Compound; Space group; Case; Theory; Remark; Result
Mo in place of one N atom in the top plane of the N-terminated ε-TaN(10-11) surface; -; Mo relaxes off the site; BEEF-vdW on rescaled rev-vdW-DF2 geometries; "the same calculation in rev-vdW-DF2 missed its lab check on pure metals; reference state: metastable, as a structure with a displaced host atom lies over 1 eV lower"; segregation energy (from the like site 4.8 Å deep, negative if this site is favored) -4.99 eV
Au; Fm-3m; Cr on Au's site at the top of the slip by 1/6[11-2] on (111); r2SCAN; not checked against measurements; "segregation energy (on the site nearest the fault plane, negative if bound) 0.067 eV; segregation energy (on the lowest site near the fault, negative if bound) 0.002 eV; change in the fault energy per 1% of sites (estimated for a dilute random solution) 2.4 mJ/m²"
Ti; P63/mmc; Ti vacancy at the I2 stacking fault on (0001); RPBE on r2SCAN geometries; not checked against measurements; "segregation energy (on the site nearest the fault plane, negative if bound) -0.018 eV; segregation energy (on the lowest site near the fault, negative if bound) -0.041 eV"
Ag; Fm-3m; Si substituting for Ag at the (111) coherent twin boundary; RPBE on rescaled r2SCAN geometries (VASP); not checked against measurements; segregation energy (on the site nearest the fault plane, negative if bound) -0.017 eV
BP; F-43m; As on B's site at the coherent twin boundary on (111), a rotation twin, charge 0; HSE06 on r2SCAN geometries (VASP); not checked against measurements; "segregation energy (on the site nearest the fault plane, negative if bound) 0.198 eV; segregation energy (on the lowest site near the fault, negative if bound) -0.051 eV"
Al₃Sc; Pm-3m; Ta substituting for Al at the (111) coherent twin boundary, mirror-type twin boundary; r2SCAN (VASP); not checked against measurements; "segregation energy (on the site nearest the fault plane, negative if bound) -0.009 eV; segregation energy (on the lowest site near the fault, negative if bound) -0.082 eV; change in the fault energy per 1% of sites (of the Al sites, estimated for a dilute random solution) -4.6 mJ/m²"
single Sc-for-Co substitution 3.0 Å under the mixed Co–Si termination of CoSi(100); -; -; rev-vdW-DF2; this method missed its lab check on pure metals; segregation energy (from the like site 4.3 Å deep, negative if this site is favored) -0.84 eV
RhAl; Pm-3m; Fe on Rh's site at the antiphase boundary on (110), with a shift of 1/2[1-11], after sliding sideways from the ideal structure; RPBE on r2SCAN geometries; "not checked against measurements; the guest's magnetic state differs between sites; this method finds another magnetic state"; segregation energy (on the site nearest the fault plane, negative if bound) 0.383 eV
C; Fd-3m; interstitial H at the intrinsic stacking fault on (111), charge +1; PBEsol on rescaled r2SCAN geometries (VASP); "not checked against measurements; a relaxation didn't converge"; segregation energy (on the lowest site in the fault, negative if bound) -0.185 eV
AlN; F-43m; Sc_Al at the (111) intrinsic stacking fault, charge state 0; PBEsol on rescaled r2SCAN geometries (VASP); not checked against measurements; "segregation energy (on the site nearest the fault plane, negative if bound) -0.050 eV; segregation energy (on the lowest site near the fault, negative if bound) -0.083 eV"